Crystal	Case	Theory	Hirshfeld charge of the first reactant fragment [e]
the product complex of the gas-phase ligand exchange RuHCl3 + AlH3 → RuH2Cl2 + AlH2Cl	singlet	ωB97X-D3(BJ)	-0.17
RuO(OH)F3···H2O precursor complex on the gas-phase protolysis pathway to RuO(OH)2F2 + HF	singlet state	ωB97X-V	-0.12